{"formula": "a-C:H with 36 at.% H (modeled as C96H54)", "case": "reaction C=C + HCl → C(Cl)-CH of one molecule with one C=C bond, mean over 3 typical bonds", "xc": "PBE0-D3(BJ) on r2SCAN+rVV10 geometries", "remark": "the same calculation in r2SCAN+rVV10 missed its lab check on reaction energies; the glass is a bond-switching model", "overall reaction energy from the free gas molecule and guest-free glass to the product (negative if downhill) [eV]": 1.03}